Calculated properties

At the r²SCAN level, a (100) thin film of IrTe2 (about 10 Å thick) shows a D(E) averaged from about 0.2 eV below to about 0.2 eV above EF of 0.486 states/eV per atom.

According to rev-vdW-DF2, the neutral Va_Se defect in rhombohedral GeSb2SeTe3 [R3m] (28-atom cell) has an average outward breathing displacement of the defect's nearest neighbours of -0.070 Å and a maximum atomic displacement in the host lattice of 0.133 Å.

According to PBEsol, the (11-20) surface of In2GaAl2As5 [R3m] (6.2 Å film) has a conduction band minimum below the vacuum level of 4.83 eV.

At the PBE+D3(BJ) level, the Bi_Sn defect in orthorhombic SnSiO4 [Cmmm] (1 in 4) shows a calculated width of the largest electronic gap close to EF of 0.975 eV and a calculated occupied-unoccupied gap of 0.000 eV.

At the r²SCAN level, orthorhombic SiGeO4 [C2221] shows an avg. distance from Ge to its 4 NNs of 1.735 Å.

At the r²SCAN level, Hf substituting for Sc in ScOs2 [P63/mmc] (1 in 12) shows a D(E) averaged from about 0.4 eV below to about 0.4 eV above EF of 0.850 states/eV per atom.

At the optB88-vdW level, the Sb_Ge defect in tetragonal Sn2CGe [P-4m2] (1 in 8) (remark: doubtful: it includes the strain energy of another functional's geometry) shows a substitutional energy of 0.48 eV.

According to PBE, tetragonal TiZrC2 [P4/mmm] has a calculated bandgap of 0.00 eV.

According to PBEsol, a nanosheet of BiSbSTe2 has an enthalpy of formation of -0.21 eV per atom.

According to rev-vdW-DF2, MoSeTe [P-3m1] has a volume per atom of 22.9 Å³ per atom.

At the PBEsol level, the neutral Na_i defect in orthorhombic Na2S [Pnma] (24-atom cell) shows a maximum atomic displacement in the host lattice of 0.859 Å.

According to HSE06, a (11-20) thin film of CdHgS2 (about 8 Å thick) has a calculated bandgap of 2.32 eV.